ωB97M-V//ωB97X-D3(BJ) predicts that the gas-phase dissociation MoO2(NEt2)⁻ → MoO2⁻ + NEt2 (remark: not checked against measurements) has a dissociation energy at 0 K of 3.37 eV.

ωB97M-V//ωB97X-D3(BJ) gives elimination of a neutral Ge atom from gaseous Ge(SiH$_3$)⁻ to form SiH$_3$⁻ (remark: not checked against measurements; an atom's spin-orbit lowering may be too small) a dissociation energy at 0 K of 2.48 eV.

ωB97M-V//ωB97X-D3(BJ) gives the gas-phase dissociation Ni(CO)3(PF3)⁺ → Ni(CO)3 + PF3⁺ (remark: not checked against measurements; the double hybrid and the other functionals disagree) a dissociation energy at 0 K of 4.55 eV.

ωB97M-V//ωB97X-D3(BJ) predicts that CHF$_2$CN⁺ → CF$_2$CN⁺ + H (gas phase) (parent molecule: difluoroacetonitrile) (remark: not checked against measurements) has a dissociation energy at 0 K of 0.51 eV.

ωB97M-V//ωB97X-D3(BJ) gives the gas-phase dissociation HfCp⁻ → Hf + Cp⁻ (remark: not checked against measurements; an atom's spin-orbit lowering may be too small; more diffuse functions might bind the anion more) a dissociation energy at 0 K of 2.65 eV.

ωB97M-V//ωB97X-D3(BJ) gives the gas-phase reaction OsOCl$_3$⁻ → OsCl$_3$⁻ + O (remark: not checked against measurements) a dissociation energy at 0 K of 5.28 eV.

ωB97M-V//ωB97X-D3(BJ) predicts that the gas-phase reaction TeBr$_2$⁻ → TeBr⁻ + Br (remark: not checked against measurements) has a dissociation energy at 0 K of 2.32 eV.

ωB97M-V//ωB97X-D3(BJ) predicts that the reaction BiBr⁻(g) → Bi(g) + Br⁻(g) (remark: not checked against measurements) has a dissociation energy at 0 K of 1.16 eV.

ωB97M-V//ωB97X-D3(BJ) predicts that the gas-phase dissociation FeCp(NH2)⁻ → FeCp⁻ + NH2 (remark: not checked against measurements) has a dissociation energy at 0 K of 3.48 eV.

ωB97M-V//ωB97X-D3(BJ) gives the gas-phase dissociation BFCl2⁻ → BCl2⁻ + F (remark: not checked against measurements) a dissociation energy at 0 K of 5.82 eV.

ωB97M-V//ωB97X-D3(BJ) gives the gas-phase dissociation Ru(EtCp)Me(CO)⁺ → Ru(EtCp)Me⁺ + CO (remark: not checked against measurements) a dissociation energy at 0 K of 1.46 eV.

ωB97M-V//ωB97X-D3(BJ) predicts that the gas-phase dissociation InMe(NHMe)⁺ → InMe + NHMe⁺ (rearranged) (remark: not checked against measurements) has a dissociation energy at 0 K of 1.11 eV.